DFT results

formula, symmetry, case, method, bandgap of the input band structure (HSE06 with SOC) [eV]
CuLu₃O₆, #2, -, r2SCAN's bands fitted to HSE06's (with spin-orbit coupling), 1.82
Sr3As4, Fdd2, -, r2SCAN's bands fitted to HSE06's (with spin-orbit coupling), 1.15
monazite-type VLaO₄, -, "temperature: 900, bands: hse06, carriers: electrons, doping: 19", r2SCAN's bands fitted to HSE06's (with spin-orbit coupling), 5.15
ordered chalcopyrite SnZnP₂, -, -, r2SCAN's bands fitted to HSE06's (with spin-orbit coupling), 1.71
Sc₂GeTe₄, #12, "temperature: 600, bands: hse06, carriers: holes, doping: 19", r2SCAN's bands fitted to HSE06's (with spin-orbit coupling), 0.66
Au₂BaS₂, #141, -, r2SCAN's bands fitted to HSE06's (with spin-orbit coupling), 2.36
orthorhombic perovskite InBiO₃, #33, -, r2SCAN's bands fitted to HSE06's (with spin-orbit coupling), 3.75
Sr3SbBO3, P63/mmc, -, r2SCAN's bands fitted to HSE06's (with spin-orbit coupling), 2.78
Zn₂TeSe, #122, -, r2SCAN's bands fitted to HSE06's (with spin-orbit coupling), 2.03
CdCuAgSiSe₄, #82, -, r2SCAN's bands fitted to HSE06's (with spin-orbit coupling), 1.32
SnZnAsP, #24, -, r2SCAN's bands fitted to HSE06's (with spin-orbit coupling), 1.13
SnMg₂GeAs₄, #82, -, r2SCAN's bands fitted to HSE06's (with spin-orbit coupling), 1.35
CaSb₂Te₄, #166, -, r2SCAN's bands fitted to HSE06's (with spin-orbit coupling), 0.53
Sc₂TeS₂, #71, -, r2SCAN's bands fitted to HSE06's (with spin-orbit coupling), 1.43
AlGaCu₂Te₂S₂, #5, -, r2SCAN's bands fitted to HSE06's (with spin-orbit coupling), 1.51
Pb₂Sb₂Te₄S, #164, "temperature: 600, bands: hse06, carriers: electrons, doping: 19", r2SCAN's bands fitted to HSE06's (with spin-orbit coupling), 0.15
LiBiPd2O4, P4/nmm, -, r2SCAN's bands fitted to HSE06's (with spin-orbit coupling), 1.75
ZnCs₄P₂, #166, -, r2SCAN's bands fitted to HSE06's (with spin-orbit coupling), 1.49
Na3As-type K₃Sb, -, -, r2SCAN's bands fitted to HSE06's (with spin-orbit coupling), 1.01
Ga2GeTe, I-42d, -, r2SCAN's bands fitted to HSE06's (with spin-orbit coupling), 0.90
Bi₂OF₄, #15, -, r2SCAN's bands fitted to HSE06's (with spin-orbit coupling), 4.94
MgBi₂Te₄, #166, -, r2SCAN's bands fitted to HSE06's (with spin-orbit coupling), 0.19
BeCu₂GeTe₄, #82, -, r2SCAN's bands fitted to HSE06's (with spin-orbit coupling), 0.70
Li₂SiSe₃, #9, -, r2SCAN's bands fitted to HSE06's (with spin-orbit coupling), 3.51
Al₂Ag₂TeS₃, #5, -, r2SCAN's bands fitted to HSE06's (with spin-orbit coupling), 2.52
Mg₆Se₅S, #12, -, r2SCAN's bands fitted to HSE06's (with spin-orbit coupling), 2.65
Na3Sb, P63/mmc, -, r2SCAN's bands fitted to HSE06's (with spin-orbit coupling), 1.10
SnP₂Se₆, #146, -, r2SCAN's bands fitted to HSE06's (with spin-orbit coupling), 1.51
Bi₂Sr₂Te₅, #164, -, r2SCAN's bands fitted to HSE06's (with spin-orbit coupling), 0.12
ZnCu₂SiSe₂S₂, #5, -, r2SCAN's bands fitted to HSE06's (with spin-orbit coupling), 2.03
RbSb, #19, -, r2SCAN's bands fitted to HSE06's (with spin-orbit coupling), 1.04
Ga₄CdAs₄S, #160, -, r2SCAN's bands fitted to HSE06's (with spin-orbit coupling), 1.37